Calculated properties

ωB97M-V//r2SCAN+rVV10 gives the reaction O-H* + SiH3Cl → O-SiH2Cl* + H2 on methylated amorphous SiO2 (a model of SiOCH), with 2.8 Si-CH3 and 1.4 OH per nm² (1.45 nm² cell) (remark: r2SCAN+rVV10 missed its lab check on barriers; one patch of a glass that a learned potential made; the slab may have a lower form) a ΔE‡ (from the adsorbed state) of 1.65 eV and an energy of the transition state with respect to the separated reactants of 1.18 eV. HSE gives a Si dangling bond (backed by three O) near the interface of SiO2 on Si(110) (model 2) (3.5 Å into the amorphous SiO2 from interface 1, Fermi level at the VBM of Si, against H2 molecules) (remark: one site in one model; not converged with the cell's size; not checked against measurements) a defect formation energy at charge +1, measured from the H-passivated configuration of the site of 1.14 eV.